MgTaRuCo (F-43m), point defect Rh_Co, sublattice concentration 1/8 / r2SCAN meta-GGA / lattice constant a 6.121 Å / mean distance from the doped site to its 8 nearest neighbours 2.676 Å / change in volume per atom 0.777 %
Sr4HgPb2 (R-3m), point defect In_Pb, sublattice concentration 1/8 / r2SCAN meta-GGA / lattice constant a 5.712 Å / lattice constant c 28.04 Å / mean distance from the doped site to its 8 nearest neighbours 3.520 Å / change in volume per atom 0.034 %
NiAs-type titanium monosulphide, point defect Gd_Ti, sublattice concentration 1/18 / GGA-PBEsol / lattice constant a 3.241 Å / lattice constant c 6.452 Å / mean distance from the doped site to its 6 nearest neighbours 2.591 Å / change in volume per atom 2.864 %
MnAuCuAl (F-43m) / GGA-PBEsol / lattice constant a 6.092 Å / density 10.06 g/cm³ / mean distance to the nearest neighbour 2.638 Å / mean distance from Au to its 8 nearest neighbours 2.638 Å
CrV2S4 (P-1), point defect Co_V, sublattice concentration 1/8 / GGA-PBEsol / lattice constant a 3.167 Å / lattice constant b 5.777 Å / lattice constant c 6.266 Å / mean distance from the doped site to its 9 nearest neighbours 2.510 Å / change in volume per atom -0.215 %
cesium octahydridotriborate (Cmcm) / GGA-PBEsol / lattice constant a 7.216 Å / lattice constant b 8.470 Å / lattice constant c 8.736 Å
TiPd2Zn (I4/mmm), Nb substituting for Ti, 1 in 8 / r2SCAN meta-GGA / lattice constant a 3.954 Å / lattice constant c 7.479 Å / mean distance from the doped site to its 12 nearest neighbours 2.761 Å / change in volume per atom 0.570 %
epsilon-iron monosilicide (P213), point defect Sn_Fe, doped with 6.25% tin / GGA-PBEsol / lattice constant a 4.459 Å / mean distance from the doped site to its 13 nearest neighbours 2.657 Å / change in volume per atom 3.805 %
Sc3Zr (P-6m2), Hf substituting for Zr, 1 in 9 / r2SCAN meta-GGA / lattice constant a 3.303 Å / lattice constant c 10.34 Å / mean distance from the doped site to its 12 nearest neighbours 3.224 Å / change in volume per atom -0.157 %
PtCu3Al3 (R3m) / r2SCAN meta-GGA / lattice constant a 2.785 Å / lattice constant c 43.12 Å
CrB-type nickel monoboride, point defect Ga_Ni, sublattice concentration 1/12 / r2SCAN meta-GGA / lattice constant a 2.982 Å / lattice constant b 7.342 Å / lattice constant c 2.971 Å / mean distance from the doped site to its 7 nearest neighbours 2.254 Å / change in volume per atom 2.984 %
CdHg3Zn2S6 (P3m1), point defect Mg_Zn (site 2 of 2), sublattice concentration 1/6 / r2SCAN meta-GGA / lattice constant a 4.055 Å / lattice constant c 20.09 Å / mean distance from the doped site to its 4 nearest neighbours 2.494 Å / change in volume per atom 0.819 %
scheelite hafnium germanate, point defect Zn_Ge, sublattice concentration 1/4 / r2SCAN meta-GGA / lattice constant a 4.912 Å / lattice constant c 10.45 Å / mean distance from the doped site to its 4 nearest neighbours 1.912 Å / change in volume per atom 1.718 %
YNi2Sb2 (P4/nmm) / r2SCAN meta-GGA / lattice constant a 4.380 Å / lattice constant c 10.00 Å / density 7.787 g/cm³ / mean distance to the nearest neighbour 2.635 Å / shortest distance between two atoms 2.457 Å
TiNb5Mo6 (Immm) / r2SCAN meta-GGA / lattice constant a 4.536 Å / lattice constant b 6.419 Å / lattice constant c 13.61 Å / density 9.117 g/cm³ / mean distance to the nearest neighbour 2.771 Å / shortest distance between two atoms 2.759 Å
Co3Ni5Cu2 (P3m1), Al substituting for Ni (site 5 of 5), 6.67% Al / r2SCAN meta-GGA / lattice constant a 2.476 Å / lattice constant c 20.48 Å / mean distance from the doped site to its 12 nearest neighbours 2.507 Å / change in volume per atom 0.920 %
c-boron monophosphide / HSE06 hybrid DFT / lattice constant a 13.57 Å; vs experiment: a = 4.538 Å (sphalerite, 298 K, low-temperature form)
RbAlC2O6 (R-3) / r2SCAN meta-GGA / lattice constant a 4.716 Å / lattice constant c 18.98 Å
Ti4MoC4N (R-3m), point defect Bi_Mo, sublattice concentration 1/4 / r2SCAN meta-GGA / lattice constant a 3.085 Å / lattice constant c 37.58 Å / mean distance from the doped site to its 6 nearest neighbours 2.295 Å / change in volume per atom 3.077 %
Nb2WMoS8 (Pm) / r2SCAN+D3(BJ) / lattice constant a 5.653 Å / lattice constant b 3.259 Å / lattice constant c 12.18 Å
Ba2MgAu6Al (R-3m) / r2SCAN meta-GGA / lattice constant a 6.901 Å / lattice constant c 18.27 Å / density 9.969 g/cm³ / mean distance to the nearest neighbour 2.725 Å / shortest distance between two atoms 2.516 Å
CrFePt6 (P4/mmm) / r2SCAN meta-GGA / lattice constant a 3.895 Å / lattice constant c 7.801 Å
ScZr4N4 (I4/m) / r2SCAN meta-GGA / lattice constant a 7.265 Å / lattice constant c 4.571 Å
α-PbO2 (Pbcn), Al substituting for Pb, 1 in 8 / r2SCAN meta-GGA / lattice constant a 4.870 Å / lattice constant b 5.967 Å / lattice constant c 5.429 Å / mean distance from the doped site to its 6 nearest neighbours 1.945 Å / change in volume per atom -4.184 %